First-principles data

At the MACE-MPA-0 (machine-learned potential) level, zinc on the indium site (ZnIn) (4-fold site) in In2CuAu3Sn3 (P3m1) (1 of 8 replaced) shows a substitution energy E_sub of 0.08 eV. According to DFT (r2SCAN), cadmium on the copper site (CdCu) in YCu2O4 (C2/c) (1 of 8 replaced) has a substitution energy E_sub of -0.32 eV. According to DFT-PBEsol, Ge substituting for Ti in tetragonal SrTiO3 (I4/mcm) (1 in 8) has a substitution energy E_sub of 4.38 eV. According to hybrid DFT (HSE06), palladium on the gold site (PdAu) (6-fold site) in Ni2AuIn2 (P3m1) (1 of 6 replaced) (remark: doubtful: it includes the strain energy of another functional's geometry) has a substitution energy E_sub of -0.10 eV. At the PET-OMat-S (machine-learned potential) level, tellurium on the selenium site (TeSe) in Ti3Se2 (I4/mmm) (1 of 10 replaced) (remark: doubtful: it includes the strain energy of another functional's geometry) shows a substitution energy E_sub of 0.92 eV. At the hybrid DFT (HSE06) level, In substituting for Mg in Mg2Ga (P63/mmc) (1 in 36) (remark: doubtful: it includes the strain energy of another functional's geometry) shows a substitution energy E_sub of -0.08 eV. At the DFT (r2SCAN) level, Bi substituting for Ti (site 2 of 2) in Ti3NTe (Cmcm) (1 in 18) shows a substitution energy E_sub of 3.82 eV. At the hybrid DFT (HSE06) level, gold on the magnesium site (AuMg) (next to 4 Ag and 2 Mg) in Sr2Mg3Ag2 (C2/m) (1 of 12 replaced) (remark: doubtful: it includes the strain energy of another functional's geometry) shows a substitution energy E_sub of -0.63 eV. At the DFT-PBEsol level, In substituting for Zn in Ca3Ni7Zn2 (C2/m) (1 in 6) shows a substitution energy E_sub of 0.43 eV. According to TM, silicon on the molybdenum site (SiMo) in cubic BaMoO3 (1 of 8 replaced) (remark: doubtful: it includes the strain energy of another functional's geometry) has a substitution energy E_sub of -0.88 eV. According to DFT (r2SCAN), sodium on the iridium site (NaIr) in IrO2 (iridium oxide) (P4_2/mnm) (1 of 8 replaced) has a substitution energy E_sub of 0.22 eV. According to PET-MAD-S 1.6 (machine-learned potential), sodium on the rubidium site (NaRb) in RbKPdBr4 (Pmmm) (1 of 8 replaced) has a substitution energy E_sub of 0.80 eV. At the PET-OMAD-S (machine-learned potential) level, carbon on the nitrogen site (CN) (next to 1 Hf, 4 Nb and 1 Ti) in HfTi2NbN4 (P4mm) (1 of 16 replaced) shows a substitution energy E_sub of 0.95 eV. At the hybrid DFT (HSE06) level, sulfur on the chlorine site (SCl) (site 2 of 4) in GaAlCl4 (gallium(I) tetrachloroaluminate) (P2_1/c) (1 of 16 replaced) (remark: doubtful: it includes the strain energy of another functional's geometry) shows a substitution energy E_sub of 2.11 eV. At the DFT-PBEsol level, zinc on the copper site (ZnCu) in AgCu2O4 (C2/c) (1 of 8 replaced) shows a substitution energy E_sub of -0.66 eV. At the hybrid DFT (HSE06) level, nickel on the cobalt site (NiCo) in Ru3CoAl4 (P4/mmm) (1 of 4 replaced) shows a substitution energy E_sub of -0.86 eV. According to HSE06+D3(BJ), Sb substituting for Se (site 3 of 7) in TiSn3SSe7 (Pm) (1 in 14) (remark: doubtful: it includes the strain energy of another functional's geometry) has a substitution energy E_sub of 1.61 eV. According to hybrid DFT (HSE06), Al substituting for Ga in Sr3Ga3Ge2NbO14 (P321) (1 in 6) has a substitution energy E_sub of -2.88 eV. According to DFT-PBEsol, boron on the nitrogen site (BN) (next to 2 Nb and 4 Ti) in Ti3Nb2C2N3 (I4/mmm) (1 of 15 replaced) has a substitution energy E_sub of 1.86 eV. According to hybrid DFT (HSE06), nickel on the silicon site (NiSi) (next to 2 Si and 6 Zr) in ZrSi2 (zirconium disilicide) (C2/c) (1 of 20 replaced) has a substitution energy E_sub of 0.26 eV. According to SOGGA, chlorine on the carbon site (ClC) (site 4 of 4) in Ta7NbC4 (P3m1) (1 of 16 replaced) (remark: doubtful: it includes the strain energy of another functional's geometry) has a substitution energy E_sub of 4.17 eV. At the vdW-DF2 level, zirconium on the hafnium site (ZrHf) in HfTiNiSi2 (I-4m2) (1 of 5 replaced) shows a substitution energy E_sub of -0.39 eV. At the PET-OMat-S (machine-learned potential) level, Cd substituting for Na in NaGaCl4 (P212121) (1 in 4) shows a substitution energy E_sub of 3.03 eV. According to DFT (r2SCAN), B substituting for C (next to 3 Hf, 1 Nb and 2 V) in VHf2NbC4 (P-1) (1 in 16) has a substitution energy E_sub of 0.57 eV. According to DFT-PBEsol, titanium on the iron site (TiFe) in Fe2B (diiron boride) (I4/mcm) (1 of 16 replaced) has a substitution energy E_sub of -0.54 eV. According to hybrid DFT (HSE06), tin on the aluminum site (SnAl) (5-fold site) in Ca2Pt4Al3Si (P-4m2) (1 of 12 replaced) has a substitution energy E_sub of 0.94 eV. According to BLYP, gold on the platinum site (AuPt) (4-fold site) in Y2Pt3ZnGa4 (C222) (1 of 9 replaced) (remark: doubtful: it includes the strain energy of another functional's geometry) has a substitution energy E_sub of 0.84 eV. According to hybrid DFT (HSE06), strontium on the magnesium site (SrMg) in α-magnesium nitride (1 of 24 replaced) (remark: doubtful: it includes the strain energy of another functional's geometry) has a substitution energy E_sub of 1.94 eV. At the hybrid DFT (HSE06) level, germanium on the tin site (GeSn) (10-fold site) in Au7In6Sn2 (R3) (1 of 4 replaced) shows a substitution energy E_sub of 0.10 eV. According to DFT (r2SCAN), niobium on the tungsten site (NbW) in BaW2O6 (C2/m) (1 of 8 replaced) (remark: doubtful) has a substitution energy E_sub of -1.99 eV. At the DFT (r2SCAN) level, tin on the titanium site (SnTi) in Ti3N (R-3c) (1 of 24 replaced) shows a substitution energy E_sub of 1.67 eV. According to TM, rhodium on the silicon site (RhSi) (site 5 of 5) in SiC (silicon carbide) (P3m1) (1 of 20 replaced) (remark: doubtful: it includes the strain energy of another functional's geometry) has a substitution energy E_sub of 4.37 eV.